According to r²SCAN, Mg4AgAu (C2/m) has a calculated band gap with SOC of 0.00 eV.
According to r²SCAN, Ca2NiIr4P3 (P-4m2, no. 115) has a calculated band gap with SOC of 0.00 eV.
At the r²SCAN level, HfZr3C3N (R3m, no. 160) shows a calculated band gap with SOC of 0.00 eV.
At the r²SCAN level, Sr4Pt3Au (Pmm2, no. 25) shows a calculated band gap with SOC of 0.00 eV.
According to HSE06, IrIn4S (Imma) has a calculated band gap with SOC of 0.00 eV.
According to HSE06, LaRh6Si3Sb (P-6m2, no. 187) has a calculated band gap with SOC of 0.00 eV.
According to r²SCAN, Y2AuZn (Pm) has a calculated band gap with SOC of 0.00 eV.
At the HSE06 level, Ca4Te3 (R-3m, no. 166) shows a calculated band gap with SOC of 0.00 eV.
According to r2SCAN+rVV10, SrHfSb2 (R-3m, no. 166) has a calculated band gap with SOC of 0.00 eV.
At the r2SCAN+rVV10 level, GeTe3 (Pmm2, no. 25) shows a calculated band gap with SOC of 0.00 eV.
At the r²SCAN level, HfZrTiNi3PdAs4 (Pm) shows a calculated band gap with SOC of 0.00 eV.
According to r²SCAN, Mg4WRh5 (P4/mmm) has a calculated band gap with SOC of 0.00 eV.
At the r²SCAN level, Th6Cd23 (Fm-3m) shows a calculated band gap with SOC of 0.00 eV.
At the r²SCAN level, Ca2Rh3PtGe4 (P-4m2, no. 115) shows a calculated band gap with SOC of 0.00 eV.
At the r²SCAN level, Ni2AuGa2 (P4/mbm) shows a calculated band gap with SOC of 0.00 eV.
At the HSE06 level, InSbTe2 (R-3m, no. 166) shows a calculated band gap with SOC of 0.00 eV.
At the r²SCAN level, BaAuZn2 (R3m) shows a calculated band gap with SOC of 0.00 eV.
At the r2SCAN+rVV10 level, Sn6P2Se3S (C2/m, no. 12) shows a calculated band gap with SOC of 0.00 eV.
According to HSE06, SrO2 (Pnma) has a calculated band gap with SOC of 4.25 eV.
At the HSE06 level, La2YSb3 (P-3m1) shows a calculated band gap with SOC of 0.00 eV.
According to r²SCAN, Ni4Rh3Ir2 (C2/m, no. 12) has a calculated band gap with SOC of 0.00 eV.
According to HSE06, BiGaSbO6 (P-31c, no. 163) has a calculated band gap with SOC of 0.00 eV.
According to r²SCAN, HfTi5 (P-62m) has a calculated band gap with SOC of 0.00 eV.
At the r²SCAN level, La3Mg3Pt2Cu (P-62m, no. 189) shows a calculated band gap with SOC of 0.00 eV.